DFT results

MoIr₂Co (space group I4/mmm), neutral H interstitial, cell size N_atoms = 32; r2SCAN+rVV10; DOS near EF (about ±0.4 eV) 0.614 states/eV per atom; DOS spin polarization near EF -15.83 %; M_tot per cell 14.71 Bohr magnetons; maximum site-projected spin moment 1.781 Bohr magnetons
Fe2Pd8Au, (001) film, about 12 Å thick (on the ordered crystal's own axes), with Pt for the outermost Pd; HSE06 (remark: doubtful: the cells may be in different spin or electronic states, so their differences needn't come from the stated change); DOS near EF (about ±0.2 eV) 0.348 states/eV per atom; DOS spin polarization near EF -41.44 %; maximum site-projected spin moment 3.838 Bohr magnetons
hexagonal tantalum heminitride (space group P3̄1m); HSE06; calculated energy gap 0.00 eV [lab value: Ta2N (hexagonal, P63/mmc): band gap 0 eV (metallic, no gap)]
TiSbSe₄ (space group C2/m); LDA; lowest q = 0 optical phonon frequency ν_opt (minus sign if imaginary) 57.17 cm⁻¹